Computed values

At the r2SCAN + Landauer transport level, Mo at the Σ9 (221)[1-10] symmetric tilt grain boundary in fcc Ir (substituting for Ir, 1.13 solute atoms per nm²) (remark: this method missed its lab check on pure metals' clean boundaries; may not be converged) shows a specific resistance added to the clean boundary's of 0.047 fΩ m², a specific resistance of 0.682 fΩ m², a mean electron reflection probability of 57.1 % and a Landauer conductance per area of 0.8384 ×10¹⁵ S/m².
At the r2SCAN level, a Zn atom (bonded to 3 O and 1 H; to 4 O without the defect; 1.88 Å from the defect) at an O vacancy holding one H (charge -1; as H on metal; the missing O was bonded to 4 Zn; nearest metals Zn at 1.9 Å, Zn at 1.9 Å, Zn at 2.0 Å, Zn at 2.5 Å and In at 3.0 Å) in non-crystalline In-Zn oxide of metal composition In:Zn = 1:5 (remark: such values missed their lab check; a learned potential made the glass; it may ionize in a larger cell; metals trap two of the electrons, and in HSE06 such forms are almost never as stable as charge +1) shows a quadrupole coupling C_Q of ⁶⁷Zn of 28.7 MHz and a field-gradient asymmetry η of 0.61.
At the optB88-vdW//rev-vdW-DF2 level, the reaction MoCp(CO)2(NO)* → Mo(cyclo[CCHCHCHCH])(CO)2(NO)* + H* on Mo(110) precovered with 9.1 CO per nm² (surface cell area 1.75 nm²) (remark: the same calculation in rev-vdW-DF2 missed its lab check on clean surfaces' barriers; the barrier may be too high, as the path starts above the reactants' lowest state; the layer rearranges into a higher form than its reference, and a lower one may exist) shows an energy of the transition state less that on the clean surface, both relative to the gas of 1.90 eV.
According to r2SCAN on r2SCAN+rVV10 geometries, a free-standing (001) film of 6 cation layers cut from monoclinic (P21/c) ZrO2 (2×1 cell, bare, doped with 2 Dy for Zr and 1 O vacancy per 54 Å² cell, dopants in the middle layers) (remark: not checked against measurements; includes the doped film's leaving its phase) has a solution energy (taking up bixbyite Dy2O3 and giving off monoclinic ZrO2) of 0.198 eV per Dy and a magnitude of the change on doping in the vacuum-level step of 0.04 eV.
According to rev-vdW-DF2//r2SCAN+rVV10, the removal of one surface atom as GeCl2(g) on 21.7 O per nm² adsorbed on fully Cl-capped Ge(111) (one Cl on every topmost Ge) (1.25 nm² surface cell) (remark: not checked against measurements; a rebuilt layer, which a real surface needn't reach; an upper bound) has a removal energy (at the easiest site found, with any ligands taken from the surface) of 4.60 eV.
According to HSE06, Ga on Al's site next to Mg on Al's site in wurtzite AlN (P63mc) (charge 0, spin 1/2, about Cs symmetry, nucleus: Mg with 4 N at 1.99 to 2.24 Å, part of the defect, 2.24 Å from the atom with the most spin) has a quadrupole coupling eQVzz/h of ²⁵Mg of 22.5 MHz, a field-gradient asymmetry η of 0.03, a net spin on the atom (in its Voronoi cell) of 0.022 electrons, a net s spin on the atom (in its PAW sphere) of -0.004 electrons, a net p spin on the atom (in its PAW sphere) of 0.006 electrons and a net d spin on the atom (in its PAW sphere) of 0.005 electrons.
At the r2SCAN+rVV10 level, the etch step (*Si)2(*SiCl)SiCl + ClF3(g) → (*Si)2SiClF + *SiCl(ClF2) (ClF3 breaking the Si-Si dimer bond) on Si(100)-(2×1):Cl with one Cl per dimer atom (1.18 nm² surface cell) shows a zero-point correction to the adsorption energy before reaction of 0.01 eV and a zero-point correction to the reaction energy (from the separated reactants to the product) of 0.02 eV.
According to rev-vdW-DF2, an ordered monolayer of the carboxylic acid C12H22O2 (R-COOH → RCOO* + ½ H2, R = undec-10-enyl) on adsorbate-free Ag(111) surface (2-molecule cell, 3.97 molecules/nm²) (remark: not checked against measurements) has a reaction energy per molecule (from the uncoated surface and the gas, negative if favourable) of -1.06 eV, a reaction energy per area (from the uncoated surface and the gas, negative if favourable) of -4.2 eV/nm² and a work function of the uncoated surface of 4.80 eV.